First-principles data

## tin dithiocyanate (space group #2)
r²SCAN+rVV10 results
remark: without LO-TO splitting
highest Γ-point phonon frequency: 2146 1/cm

## La2B4O9 (space group P-1)
r²SCAN results
F_vib including zero-point energy at 50 K: 105 meV/atom
F_vib including zero-point energy at 100 K: 104 meV/atom
F_vib including zero-point energy at 200 K: 98 meV/atom
F_vib including zero-point energy at 298 K: 87 meV/atom
F_vib including zero-point energy at 600 K: 25 meV/atom
F_vib including zero-point energy at 1000 K: -106 meV/atom